First-principles data

Si⁰–Si¹⁺–O diffusion pathway of atomic oxygen for entry 16 (2.34 Å Si–Si bond, 139° Si–O–Si angle) in model A of the interface between (001)-oriented silicon and SiO2
functional: HSE06
form. energy w.r.t. the atom in c-Si: -0.37 eV
energy change ΔE of the diffusion jump: 4.46 eV

a Σ13(510) grain boundary in W with P in hole 3
functional: PET-MAD (a learned potential)
per-defect segregation energy: -2.05 eV
grain boundary energy: 0.94 J m-2
GB excess volume: 0.760 Å

Σ5(310) GB in Mo with O substituted at the compressed site
functional: r2SCAN (on a learned potential's structure, mesh ang: 24)
per-defect segregation energy: -2.33 eV

O–Ge_Si–O hop of P at Si(001)/SiO2 (model A, site 32, Ge at the Si⁴⁺ position, θ(Si–O–Si) = 167°, 165°)
functional: HSE06
energy change ΔE of the diffusion jump: -0.250 eV
energy barrier for the hop: 0.6 eV